Computed values

Formula	System	Method	Remark	Fragmentation energy at 0 K [eV]
HfO(OH)⁺ + OH dissociation channel of isolated HfO(OH)2⁺	-	ωB97M-V//ωB97X-D3(BJ)	not checked against measurements	3.35
the gas-phase dissociation Htfac⁻ → CH3C(O)CHCCF3 + OH⁻	parent molecule: trifluoroacetylacetone (enol)	ωB97M-V//ωB97X-D3(BJ)	not checked against measurements	4.26
the gas-phase dissociation IF2⁺ → IF⁺ + F	-	ωB97M-V//ωB97X-D3(BJ)	not checked against measurements	2.58
gas-phase elimination of the OH⁻ anion from SiOF(OH)⁻ to leave SiOF	-	ωB97M-V//ωB97X-D3(BJ)	not checked against measurements	4.59
gas-phase dissociation AsEt3⁺ → AsEt2⁺ + C2H5	-	ωB97M-V//ωB97X-D3(BJ)	not checked against measurements	2.34
gas-phase dissociation GaCl2(OiPr)⁻ → GaCl(OiPr)⁻ + Cl	-	ωB97M-V//ωB97X-D3(BJ)	not checked against measurements	2.96
gas-phase reaction RuH(CO)3⁻ → Ru(CO)3⁻ + H	-	ωB97M-V//ωB97X-D3(BJ)	not checked against measurements; unsure, as CCSD(T) disagrees	3.14
the gas-phase dissociation MnO2Cl⁺ → MnOCl + O⁺	-	ωB97M-V//ωB97X-D3(BJ)	not checked against measurements; unsure, as CCSD(T) disagrees; the double hybrid and the other functionals disagree; spin-contaminated	5.71
the gas-phase dissociation AsF2Cl⁺ → AsFCl⁺ + F	-	ωB97M-V//ωB97X-D3(BJ)	not checked against measurements	2.05
the gas-phase dissociation EtPO3H2⁺ → CH2P(O)(OH)2 + CH3⁺	parent molecule: ethylphosphonic acid	ωB97M-V//ωB97X-D3(BJ)	not checked against measurements	3.60
gas-phase dissociation AlMe2(NHMe)⁻ → AlMe2 + NHMe⁻	-	ωB97M-V//ωB97X-D3(BJ)	not checked against measurements; the ion is at best metastable	3.64
the gas-phase dissociation SiHF2I⁻ → SiHF2 + I⁻	-	ωB97M-V//ωB97X-D3(BJ)	not checked against measurements	0.87
gas-phase dissociation iPrCp⁻ → C8H10 (SMILES CC(C)C1=CC=C[C]1) + H⁻	parent molecule: isopropylcyclopentadienyl radical	ωB97M-V//ωB97X-D3(BJ)	not checked against measurements	5.83
dissociation of SnH2(NH2)2⁻ into SnH(NH2)2 and H⁻ in the gas phase	-	ωB97M-V//ωB97X-D3(BJ)	not checked against measurements; the ion is at best metastable	2.03
the gas-phase dissociation ReBr4⁻ → ReBr3⁻ + Br	-	ωB97M-V//ωB97X-D3(BJ)	not checked against measurements	3.51
gas-phase dissociation BCl2(dmae)⁺ → BCl2⁺ + dmae	dmae: 2-dimethylaminoethoxo	ωB97M-V//ωB97X-D3(BJ)	not checked against measurements	4.41